Q: What does HSE06 give for tetragonal O₄VW (space group I4₁md)?
A: The ΔEf is -2.2 eV per atom.

Q: What does PBEsol give for v_Mo⁰ (site 1 of 2) in hexagonal MoN (space group P6₃/mmc) (32-atom simulation cell, N-rich chemical potentials)?
A: The formation enthalpy is 0.2 eV.

Q: What does PET-OMAD-S (machine-learned potential) give for rhombohedral AgCuInPd₂(11-20) (space group R3m) (thickness t = 4.3 Å)?
A: The E_surf is 1.2 J m-2.

Q: What does LDA give for TaNb3N4O4 (space group Cm)?
A: The hole effective mass (harmonic mean over directions) is 1.086 m_0 and the formation energy referenced to the C2/m phases of TaNO and NbNO is 4.509 meV atom⁻¹.

Q: What does HSE03 give for tetragonal InPd₂Th₂(100) (space group P4/mbm) (thickness t = 3.9 Å)?
A: The N(E) within ~0.2 eV of EF is 1.082 states/eV per atom.

Q: What does r²SCAN give for a sheet of Nb3WTe8?
A: The mean NN distance is 2.762 Å, the vertical height h between the lowest and highest atoms is 3.899 Å, the cell parameter a is 7.347 Å, the average distance d_avg from W to the 6 nearest atoms is 2.744 Å and the average distance d_avg from Nb to the 6 nearest atoms is 2.808 Å.

Q: What does PBEsol give for the (010) surface of CsC (space group Pnma) (7.4 Å film) (remark: doubtful: the cells may differ in a second way, such as a distortion that only some of them made, so their differences needn't come from the stated change)?
A: The theoretical smallest valence-to-conduction band gap at the same k-point is 2.063 eV.

Task: estimate the AM05 result for monoclinic Al₂Pd₅(001) (space group C2/c) (thickness t = 10.7 Å).
Answer: workfunction 4.5 eV